Calculated properties

pristine α-Al2O3(0001), Si atom (in H8NSi3; bonded to 2 H and N, and to 3 O of the surface) of reacted trisilylamine (split into H8NSi3 (on Al and O) and H (on Al)), θ = 0.73 nm⁻² | r2SCAN+rVV10 (remark: other products may be lower) | min. Si-H bond distance 1.48 Å | distance from Si to its farthest bonded H neighbor 1.50 Å | Si–N bond length 2.04 Å | d_min(Si_ads–O_surf) 1.83 Å | length of the longest bond from silicon to surface oxygen 2.02 Å | height above the topmost non-hydrogen atom of the adsorbate-free surface 1.1 Å
gas-phase reaction SiH3(SMe) → SiH3 + SMe | CCSD(T)//PBE0-D3(BJ) (remark: not checked against measurements) | enthalpy of bond dissociation at 298 K 345.7 kJ mol⁻¹
organosilicate glass (SiCOH) with one methyl group to three Si (modelled as Si30C10O55H30), one N2 molecule, at one cell's lowest site, centred 2.51 Å from the nearest atom of the undisturbed glass, closest contact N to H 2.62 Å | r2SCAN+rVV10 (remark: not checked against measurements; the glass is a bond-switching model; a structure isn't fully relaxed) | solution energy (relative to the free gas, negative if bound) -0.23 eV | ZPE term in the dissolution energy 0.02 eV
OH-terminated SiO2(101) (α-cristobalite, single silanols, 4.9 OH nm⁻²), etch step (*O)2SiF2 + SF4(g) → (*O)SiF3 + *OSF3 (SF4 breaking the Si-O back bond; once the site has reacted with 1 HF), A_cell = 1.63 nm² | HSE06-D3(BJ)//r2SCAN+rVV10 with a ωB97M-V cluster correction (remark: r2SCAN+rVV10 missed its lab check on barriers) | intrinsic activation barrier (referenced to the adsorbed reactants) 1.18 eV | transition-state energy relative to the separated reactants 0.72 eV | reverse activation energy 0.25 eV | overall forward barrier (maximum energy rise between any two states in reaction order) 1.18 eV
amorphous Si3N4 with 4.3 NH2 and 4.3 NH per nm², reaction N-H* + Hf(OiPr)4 → N-Hf(OiPr)3* + iPrOH (Hf(OiPr)4 = tetraisopropoxohafnium) at a full inhibitor layer of acetic acid (bound by AcOH + NH2* → C2H3O2* + NH3; 4.3 per nm²), 1.16 nm² cell, gas at 10 Pa | transition-state theory on rev-vdW-DF2//r2SCAN+rVV10 (remark: not checked against measurements; its edge-sharing tetrahedra may be unusually reactive; one patch of a glass that a learned potential made; the slab has a lower form; with estimated vibrations) | decadic logarithm of the reverse reaction rate constant, k in s⁻¹, at 250 °C 9.3 | log10 of the reaction probability per surface collision at 250 °C -19.3
a-InZnO (In:Zn = 1:3), O atom (bonded to 1 In and 3 Zn; 3.76 Å from the defect) at an O vacancy (charge +2; the missing O was bonded to 2 In and 2 Zn; nearest metals Zn at 1.8 Å, Zn at 2.4 Å, In at 2.6 Å, Zn at 2.6 Å and In at 2.7 Å) | HSE06 on r2SCAN geometries (remark: such values missed their lab check; a learned potential made the glass) | ¹⁷O quadrupole coupling C_Q (eQV_zz/h) -2.31 MHz
lone O ad-atom directly on TiN(100), with no layer in between | RPBE (remark: the same calculation in r2SCAN+rVV10 missed its lab check on barriers; the program warned about an electronic state) | lowest-barrier direction's hop activation energy 1.073 eV
pristine Mo(110), reaction MoOF4 → MoOF3* + F* at a full inhibitor layer of acetylacetone (enol) (bound by Hacac → C5H7O2* + ½ H2; 3.3 per nm²), less one molecule per cell,, in-plane cell area 1.54 nm² | optB88-vdW//r2SCAN+rVV10 (remark: not checked against measurements; its electronic state is in doubt) | E(adsorbed products) − E(separated reactants) -2.76 eV